When an O atom (bonded to 3 In; 2.70 Å from the defect) at interstitial H (charge -1; as H on metal; nearest metals In at 1.8 Å, In at 2.0 Å, In at 2.2 Å, In at 3.0 Å and In at 3.4 Å) in amorphous In2O3 is calculated with DFT (r2SCAN) (remark: not checked against measurements; a learned potential made the glass; usually not the lowest form at this charge; includes a lasting rearrangement of the glass; without the cell's charged background, about 0.2 eV higher per unit of positive charge; with the core hole its sign may differ), the ΔE_B(O 1s, initial state) with respect to the pristine-film O average is -0.38 eV and the ΔE_B(O 1s, initial state) with respect to the same site in the defect-free cell is -0.31 eV.
When a substitutional Si impurity at the Ga site complexed with the O self-interstitial in monoclinic InGaZnO₄ (indium gallium zinc oxide) [No. 10] (Ga and Zn ordered in rows, charge 0, spin 1/2, about C1 symmetry, nucleus: O with 1 Si at 1.70 Å and 1 Zn at 1.93 Å, part of the defect and with the most spin) is calculated with r2SCAN on HSE06 geometries (remark: this charge is never the stable one), the ¹⁷O quadrupole coupling constant is -7.32 MHz and the N↑ − N↓ in the atom's Voronoi cell is 0.496 electrons.
When HfCl4 adsorbed on a full inhibitor layer of butylphosphonic acid (bound by BuPO3H2 + OH* → PC4H10O3* + H2O; 3.4 per nm²) on amorphous MoO₃ with 4.1 OH/nm² (model of the native oxide on Mo) (1.46 nm² supercell) is calculated with transition-state theory on ωB97M-V//r2SCAN+rVV10 (remark: not checked against measurements; a structure isn't fully relaxed; one patch of a glass that a learned potential made; with estimated vibrations), the E_a(molecular desorption, 250 °C) in the Arrhenius rate law is 1.64 eV, the log10 of the rate coefficient for molecular desorption in s⁻¹ at 150 °C is -1.8, the log10 of the rate coefficient for molecular desorption in s⁻¹ at 250 °C is 2.0 and the log10 of the rate coefficient for molecular desorption in s⁻¹ at 350 °C is 4.5.
When a substrate-free HfO₂ film 5 cation layers thick, cut parallel to the (100) plane of the tetragonal P42/nmc crystal (3.6 x 3.6 x 5.2 Å reference cell for hkl, uncovered surfaces) is calculated with r2SCAN+rVV10 (remark: not checked against measurements), the cation Bader charge averaged over cation layer 1 on both sides (layer 1 = outermost) is 2.61 e, the cation Bader charge averaged over cation layer 2 on both sides (layer 1 = outermost) is 2.67 e and the cation Bader charge averaged over cation layer 3 on both sides (layer 1 = outermost) is 2.65 e.
When the gas-phase EI fragmentation pathway TaI₃ + e⁻ → TaI₂ + I⁺ + 2e⁻ is calculated with CCSD(T)//ωB97X-D3(BJ) (remark: not checked against measurements; includes a large, rough spin-orbit shift; a ground state's spin is unsure), the thermodynamic threshold (T = 0 K) is 13.53 eV.
When F at a vacancy trap on the Si sublattice of orthorhombic TiSi (titanium monosilicide) [No. 62] (F neighboring 3 Ti, incl. Si vacancy formation, μ_F from HF with H₂ as product, μ_Si from pure Si) is calculated with PBEsol on rescaled r2SCAN geometries (remark: not checked against measurements), the solution energy without ZPE correction is 1.96 eV and the solution energy including r2SCAN zero-point energy is 1.90 eV.
We ran CCSD(T)//ωB97X-D3(BJ) on S₂Cl₂(g) + e⁻ → SCl⁻(g) + SCl(g) (parent molecule: disulfur dichloride) (remark: not checked against measurements) and found that its thermodynamic threshold (T = 0 K) is 0.10 eV.
We ran RPBE + dilute-defect thermodynamics on the Si vacancy in orthorhombic PdSi (palladium monosilicide) [No. 62] (remark: the same calculation in r2SCAN missed its lab check on diffusion in compounds) and found that its effective defect formation energy E_f,eff from the local Arrhenius slope of concentration at 300 °C, stoichiometric compound is 0.74 eV, its apparent activation energy of defect formation at 300 °C for a 0.2 at.% Pd excess is 0.00 eV and its apparent activation energy of defect formation at 300 °C for a 0.2 at.% Si excess is 1.38 eV.
When a substitutional N impurity at the As site complexed with the Ga vacancy in GaAs (gallium(III) arsenide) (charge -2, spin 1/2, about C1 symmetry, nucleus: As with 3 Ga at 2.43 to 2.47 Å, 3.52 Å from the atom with the most spin) is calculated with PBEsol on HSE06 geometries (remark: the isotropic part lacks core polarization; in a test radical the isotropic part was over 25% off the all-electron value), the ⁷⁵As isotropic hyperfine coupling constant a_iso is 275 MHz and the axial component T of the As-75 hyperfine tensor (A∥ = a_iso + 2T) is 55.8 MHz.
When a surface Rh atom (bonded to 9 Rh, and to Cl of the adsorbate; level with the adsorbate-free surface's top heavy atom; one of 6 alike) beside the adsorbed product of the step MoO2Cl* → MoO2* + Cl* (earlier: MoO2Cl2 dissociates at its bond to Cl) on adsorbate-free Rh(111) (at a coverage of 1.01/nm²) is calculated with r2SCAN ΔSCF on r2SCAN+rVV10 geometries (remark: its lab check passed, but had no case like this; the product may have lower forms), the binding energy of the Rh 3d5/2 photoemission line (zero at the Fermi level, calibrated using one measured line) is 306.91 eV, the Rh 3d5/2 core-level shift with respect to the substrate line is -0.31 eV, the initial-state Rh 3d5/2 chemical shift referenced to the substrate signal is -0.37 eV and the final-state relaxation term in BE(Rh 3d5/2) − BE(substrate Rh 3d5/2) is 0.06 eV.
We ran DFT (r2SCAN) on an O atom (bonded to 2 In and 1 Ga; 2.96 Å from the defect) at interstitial H (charge -1; as H on metal; nearest metals In at 1.8 Å, In at 1.8 Å, In at 3.2 Å, In at 3.3 Å and In at 3.5 Å) in amorphous In-Ga-Zn-O (In:Ga:Zn = 10:1:1) (remark: such values missed their lab check; a learned potential made the glass; usually not the lowest form at this charge; includes a lasting rearrangement of the glass) and found that its electric quadrupole coupling constant C_Q of the O-17 nucleus is 4.18 MHz and its asymmetry parameter η of the electric field gradient tensor is 0.45.
We ran optB88-vdW//rev-vdW-DF2 on SiHI* → SiH* + I* on C49 TiSi₂(021) (Si-terminated, a < c < b setting) (remark: the same calculation in rev-vdW-DF2 missed its lab check) and found that its forward barrier E_a,fwd, referenced to the adsorbed reactant is 0.17 eV.
We ran rev-vdW-DF2 on an ordered monolayer of the phosphonic acid C18H39O3P (R-PO(OH)2 → RPO3H* + H*, R = octadecyl, H* on a surface anion) on clean Cu₂O(111) surface (grafting density 4.84 molecules/nm², 3 per simulation cell) (remark: a non-stoichiometric surface may be more stable; not every molecule is bonded to the surface; protons moved, so the layer isn't quite the equation's product; includes a rearrangement of the surface) and found that its number of gauche dihedrals in the tail chains is 0 per cell, its mean molecule–substrate bond count is 0.67 per molecule and its average length of the bonds between the molecule's oxygen and surface copper is 1.89 angstrom.
We ran scalar-relativistic ωB97M-V on an isolated pair of neutral Zn and Sr atoms (lowest electronic state found, relative to the separate atoms) (remark: not checked against measurements) and found that its V(r = 0.6 Å) is 1033.5 eV, its V(r = 0.7 Å) is 569.8 eV, its V(r = 0.8 Å) is 328.9 eV, its V(r = 0.9 Å) is 201.0 eV, its V(r = 1 Å) is 128.7 eV and its V(r = 1.1 Å) is 84.88 eV.
When the oxidation of the Ge-H bond in the SiGe cluster model GeH(SiH₃)F-H by aqueous peracetic acid (etchant conc. 1 M, 3 added explicit waters, alternate to the lowest path located, single-step oxidation mechanism) is calculated with ωB97M-V/SMD//B3LYP-D4 (remark: this method missed its lab check; probably too high, as this functional overestimates saddles with a long O-O bond; ωB97M-V's barriers for Ge and SiGe are far above those from measured etch rates), the Gibbs free energy barrier at 25 °C (largest rise from the reactants or any preceding minimum) is 131.1 kJ/mol.
We ran DFT (PBEsol) on a substitutional Be impurity at the Ta site in theta-tantalum mononitride [No. 187] (remark: not checked against measurements) and found that its lowest principal value of the force dipole tensor (positive when it dilates the crystal) is -7.1 eV, its intermediate eigenvalue of the elastic dipole tensor (positive for lattice expansion) is -7.1 eV and its maximum eigenvalue of the elastic dipole tensor P_ij (positive = expansive) is -5.8 eV.